First-principles data

PBE gives ScYAl2O6 in P-3m1 (-1% biaxial strain in the (0001) plane) a strain normal to the (0001) plane of 1.019 %.
PBE+U predicts that Bi3FeO6 in P31c has a lattice constant a of 7.725 Å and a lattice constant c of 6.159 Å.
PBE predicts that Ta3W4Ag in No. 6 has a shortest distance from Ta to its first shell of neighbours of 2.761 Å and a longest distance from Ta to its first shell of neighbours of 3.265 Å.
PBEsol predicts that CuAu-ordered Ga0.5Al0.5N in No. 115 (-3% uniaxial strain along [001], other dimensions held) has an energy relative to the unstrained cell of 8.678 meV/atom and a uniaxial stress, positive in tension of -8.375 GPa.